First-principles data

| formula | case | functional | remark | result |
|---|---|---|---|---|
| Ge–O bond cleavage by aqueous F⁻ in Ge(OH)3-OSiH3 (a cluster model of SiGe oxide) | 2 additional explicit water molecules, 1 M etchant, associative mechanism | ωB97M-V/C-PCM//B3LYP-D4 | this method missed its lab check | Gibbs energy change ΔG for forming the prereaction complex from the separated reactants at 25 °C -6.7 kJ mol⁻¹; ΔG‡(TS1) vs. separated reactants (Ge–F formation, 25 °C) -2.0 kJ mol⁻¹; ΔG(separated reactants → intermediate adduct) at 25 °C -22.4 kJ mol⁻¹; free energy of the second transition state (Ge–O bond breaking) relative to the isolated reactants at 25 °C 31.2 kJ mol⁻¹; G_rel of the product complex (25 °C, reference: infinitely separated reactants) -9.2 kJ mol⁻¹ |
| aqueous reaction of HF2⁻ and NH4⁺ with Si(NHSiH3)2(NH2)-NH2 (a model cluster for Si3N4) that breaks the Si–N bond | 3 additional explicit water molecules, 1 M preassociated etchant, associative pathway | ωB97M-V/C-PCM//B3LYP-D4 | this method missed its lab check | Gibbs energy change ΔG for forming the prereaction complex from the separated reactants at 25 °C 21.1 kJ mol⁻¹; ΔG‡(TS1) vs. separated reactants (Si–F formation, 25 °C) 41.5 kJ mol⁻¹; ΔG(separated reactants → intermediate adduct) at 25 °C -16.1 kJ mol⁻¹; free energy of the second transition state (Si–N bond breaking) relative to the isolated reactants at 25 °C -2.8 kJ mol⁻¹; G_rel of the product complex (25 °C, reference: infinitely separated reactants) -74.4 kJ mol⁻¹ |
| cleavage of the Sc–N bond by H3PO4 in water for the Sc(OH)2(H2O)-NHSc(OH)2(H2O) cluster model of ScN | 3 additional explicit water molecules, 1 M etchant, pathway in which the metal first binds the incoming group | LC-ωPBE-D3(BJ)/SMD//B3LYP-D4 | this method missed its lab check; includes the metal's uptake of water; the metal may hold too few waters; forms with a further bridge, which can be much lower, were left out | Gibbs energy change ΔG for forming the prereaction complex from the separated reactants at 25 °C -118.2 kJ mol⁻¹; relative free energy of the pre-cleavage intermediate carrying a new non-aqua ligand on the metal (25 °C, sum of isolated reactants set to zero) -154.5 kJ mol⁻¹; free-energy change from the separated reactants to the second transition state (Sc–N bond scission accompanied by hydrogen transfer) at 25 °C -91.5 kJ mol⁻¹ |
| the aqueous cleavage of the Ge-Ge bond of GeH(GeH3)2-GeH3 (a cluster model of germanium) by F⁻ with NH4⁺ | 3 further explicit waters, etchant at 1 mol/L, its parts already together, direct path with no adduct | ωB97M-V/C-PCM//B3LYP-D4 | this method missed its lab check | Gibbs energy change ΔG for forming the prereaction complex from the separated reactants at 25 °C 49.2 kJ mol⁻¹; ΔG(separated reactants → intermediate) at 25 °C, with the bond cleaved and a new substituent on the central atom 152.6 kJ mol⁻¹; G(TS2) − G(separated reactants) for the Ge–O bond-forming and H-transfer step at 25 °C 154.4 kJ mol⁻¹; G_rel of the product complex (25 °C, reference: infinitely separated reactants) 75.1 kJ mol⁻¹ |
| aqueous oxidation of the Si-H bond of SiH(CH3)2-H (a cluster model of hydrogen-rich SiC or SiCO) by HO2⁻ | 3 extra explicit waters, c(etchant) = 1 mol/L, oxidation in one step | DLPNO-CCSD(T)/CBS//B3LYP-D4 plus ωB97M-V/SMD solvation | this method missed its lab check | Gibbs energy change ΔG for forming the prereaction complex from the separated reactants at 25 °C 17.5 kJ mol⁻¹; GTS − G_reactants (separated reactants) for forming Si-O and H-O, breaking Si-H and O-O and transferring H, at 25 °C 76.4 kJ mol⁻¹; G_rel of the product complex (25 °C, reference: infinitely separated reactants) -438.6 kJ mol⁻¹ |
| aqueous Si-Si cleavage reaction between HF and the SiH(SiH3)2-SiH3 cluster model of silicon | 2 more waters included explicitly, 1 mol dm⁻³ etchant, proceeds directly with no adduct | ωB97M-V/C-PCM//B3LYP-D4 | this method missed its lab check | Gibbs energy change ΔG for forming the prereaction complex from the separated reactants at 25 °C 38.9 kJ mol⁻¹; G(TS) − G(separated reactants) at 25 °C for forming Si-F, breaking Si-Si and transferring 3 H 151.4 kJ mol⁻¹; G_rel of the product complex (25 °C, reference: infinitely separated reactants) -38.6 kJ mol⁻¹ |
| B-O bond-breaking reaction in wet etching of borosilicate glass (modeled as a B(OH)2-OSi(OH)3 cluster) by aqueous HF2⁻ | microsolvated with 1 extra H2O, 1 mol·L⁻¹ etchant, associative (via adduct) | DLPNO-CCSD(T)/CBS//B3LYP-D4 plus ωB97M-V/SMD solvation | this method missed its lab check; with so few waters the separated reactants lie too high, so the etchant seems too reactive | Gibbs energy change ΔG for forming the prereaction complex from the separated reactants at 25 °C 3.5 kJ mol⁻¹; ΔG_TS1 referenced to the separate reactants (B–F bond making and H transfer, T = 25 °C) 36.9 kJ mol⁻¹; ΔG(separated reactants → intermediate adduct) at 25 °C -0.4 kJ mol⁻¹; free-energy change from the separated reactants to the second transition state (B–O bond scission accompanied by hydrogen transfer) at 25 °C 49.9 kJ mol⁻¹; G_rel of the product complex (25 °C, reference: infinitely separated reactants) -23.7 kJ mol⁻¹ |
| H3O⁺-assisted HF attack on SiH(OH)2–OSiH3 (molecular model of hydrogen silsesquioxane) in water with cleavage of the Si–O bond | 3 additional explicit water molecules, 1 M preassociated etchant, associative pathway | ωB97M-V/C-PCM//B3LYP-D4 | this method missed its lab check | Gibbs energy change ΔG for forming the prereaction complex from the separated reactants at 25 °C 24.8 kJ mol⁻¹ |
| Si-Si bond oxidation by H2O2 in water (silicon cluster model SiH(SiH3)2-SiH3) | 4 more waters included explicitly, 1 mol dm⁻³ etchant, oxidation proceeds stepwise | ωB97M-V/SMD//B3LYP-D4 | this method missed its lab check | Gibbs energy change ΔG for forming the prereaction complex from the separated reactants at 25 °C 30.8 kJ mol⁻¹; G(intermediate) − G(separated reactants) with the bond still intact at 25 °C 100.6 kJ mol⁻¹; Gibbs free energy change from the free reactants to the second transition state (Si–O bond forms as the Si–Si and O–O bonds break, with 2 hydrogen transfers) at 25 °C 134.9 kJ mol⁻¹; G_rel of the product complex (25 °C, reference: infinitely separated reactants) -452.1 kJ mol⁻¹ |
| reaction in which H2SO5 in water oxidizes the silicon–germanium bond of the SiGe model cluster SiH(OH)2-GeH3 | 3 more explicit waters, c(etchant) = 1 mol/L, etchant preassembled, oxidation in multiple steps | ωB97M-V/SMD//B3LYP-D4 | this method missed its lab check | Gibbs energy change ΔG for forming the prereaction complex from the separated reactants at 25 °C 14.9 kJ mol⁻¹; ΔG_TS1 vs. isolated reactants (Si–O bond making plus 2 H transfers, T = 25 °C) 50.3 kJ mol⁻¹; free energy of intermediate 1 (adduct) at 25 °C with respect to the separated reactants 43.1 kJ mol⁻¹; G_rel of intermediate 2 (adduct, 25 °C, reference: reactants at infinite separation) 40.1 kJ mol⁻¹; ΔG_TS3 (relative to separated reactants, Ge-O formation, Si-Ge cleavage, O-O cleavage, H transfer, T = 25 °C) 79.7 kJ mol⁻¹; G_rel of the product complex (25 °C, reference: infinitely separated reactants) -472.2 kJ mol⁻¹ |
| cleavage of the Si–O bond in the Hf silicate model cluster SiF3-OHf(OH)3 by aqueous HF2⁻ | 3 additional explicit water molecules, 1 M etchant, associative mechanism | r2SCAN-D4/SMD//B3LYP-D4 | this method missed its lab check; includes the metal's uptake of water; the metal may hold too few waters; forms with a further bridge, which can be much lower, were left out | Gibbs energy change ΔG for forming the prereaction complex from the separated reactants at 25 °C -54.3 kJ mol⁻¹; ΔG‡(TS1) vs. separated reactants (Si–F formation, 25 °C) -46.0 kJ mol⁻¹; free energy of intermediate 1 (adduct) at 25 °C with respect to the separated reactants -75.9 kJ mol⁻¹; G(TS2) − G(separated reactants) for the Si–F bond-forming and H-transfer step at 25 °C -35.1 kJ mol⁻¹; G_rel of intermediate 2 (adduct, 25 °C, reference: reactants at infinite separation) -70.0 kJ mol⁻¹; free energy of the third transition state (2 hydrogen transfers) relative to the isolated reactants at 25 °C -53.2 kJ mol⁻¹ |
| Si-N cleavage reaction in the SiN_x wet etch by aqueous H3PO4 (model cluster Si(NH2)2(OH)-NHSiH3) | 2 additional explicit water molecules, 1 M etchant, associative mechanism | ωB97M-V/C-PCM//B3LYP-D4 | this method missed its lab check | Gibbs energy change ΔG for forming the prereaction complex from the separated reactants at 25 °C -18.9 kJ mol⁻¹; ΔG_TS1 referenced to the separate reactants (Si–O bond making and H transfer, T = 25 °C) 14.3 kJ mol⁻¹; free energy of intermediate 1 (adduct) at 25 °C with respect to the separated reactants -45.9 kJ mol⁻¹; ΔG of TS2 vs. separated reactants (Si–O formation, 25 °C) -16.9 kJ mol⁻¹; G_rel of intermediate 2 (adduct, 25 °C, reference: reactants at infinite separation) -31.5 kJ mol⁻¹; free energy of the third transition state (2 hydrogen transfers) relative to the isolated reactants at 25 °C -5.9 kJ mol⁻¹ |
| HO2⁻ cleavage of the Si–N bond in Si(OH)2F–NHSiH3 (Si3N4 cluster model) in aqueous solution, without O–O bond scission | 3 additional explicit water molecules, 1 M etchant, associative mechanism | DLPNO-CCSD(T)/CBS//B3LYP-D4 plus ωB97M-V/SMD solvation | this method missed its lab check | Gibbs energy change ΔG for forming the prereaction complex from the separated reactants at 25 °C -19.7 kJ mol⁻¹; ΔG‡(TS1) vs. separated reactants (Si–O formation, 25 °C) 9.8 kJ mol⁻¹; free energy of intermediate 1 (adduct) at 25 °C with respect to the separated reactants -17.0 kJ mol⁻¹; G_rel of intermediate 2 (adduct, 25 °C, reference: reactants at infinite separation) 12.7 kJ mol⁻¹; relative Gibbs energy of TS3 (Si-N scission, 25 °C, separated reactants = 0) 22.1 kJ mol⁻¹; G_rel of the product complex (25 °C, reference: infinitely separated reactants) -41.6 kJ mol⁻¹ |
| the aqueous cleavage of the B-O bond of BF2-OSi(OH)3 (a cluster model of borosilicate glass) by HO2⁻ (keeping its O-O bond) | 3 further explicit waters, etchant at 1 mol/L, associative path | ωB97M-V/SMD//B3LYP-D4 | this method missed its lab check | Gibbs energy change ΔG for forming the prereaction complex from the separated reactants at 25 °C -26.3 kJ mol⁻¹; free energy of intermediate 1 (adduct) at 25 °C with respect to the separated reactants -113.1 kJ mol⁻¹; G_rel of intermediate 2 (adduct, 25 °C, reference: reactants at infinite separation) -45.4 kJ mol⁻¹; G_rel of the product complex (25 °C, reference: infinitely separated reactants) -102.4 kJ mol⁻¹ |
| Ti–N bond cleavage in Ti(OH)3-NHTi(OH)3 (a cluster model of an oxidized titanium nitride surface) by HCl in aqueous solution | reactants plus 3 explicit H2O, preformed etchant complex conc. 1 M, incoming group attaches to the metal first | ωB97M-V/SMD//B3LYP-D4 | this method missed its lab check; includes the metal's uptake of water; the metal may hold too few waters; forms with a further bridge, which can be much lower, were left out | Gibbs energy change ΔG for forming the prereaction complex from the separated reactants at 25 °C -67.3 kJ mol⁻¹; relative free energy of the pre-cleavage intermediate carrying a new non-aqua ligand on the metal (25 °C, sum of isolated reactants set to zero) -64.4 kJ mol⁻¹; G_rel of the product complex (25 °C, reference: infinitely separated reactants) -117.8 kJ mol⁻¹ |
| cleavage of the Zn–Se bond by HBr in water for the Zn(OH)(H2O)2-SeH cluster model of ZnSe | reactants plus 3 explicit H2O, preformed etchant complex conc. 1 M, incoming group attaches to the metal first | ωB97M-V/C-PCM//B3LYP-D4 | this method missed its lab check; includes the metal's uptake of water; the metal may hold too few waters | Gibbs energy change ΔG for forming the prereaction complex from the separated reactants at 25 °C -71.2 kJ mol⁻¹; ΔG‡(TS1) vs. separated reactants (Zn–Br formation, 25 °C) -65.9 kJ mol⁻¹; relative free energy of the pre-cleavage intermediate carrying a new non-aqua ligand on the metal (25 °C, sum of isolated reactants set to zero) -88.9 kJ mol⁻¹; free energy of the second transition state (Zn–Se bond breaking) relative to the isolated reactants at 25 °C -42.6 kJ mol⁻¹; G_rel of the product complex (25 °C, reference: infinitely separated reactants) -49.0 kJ mol⁻¹ |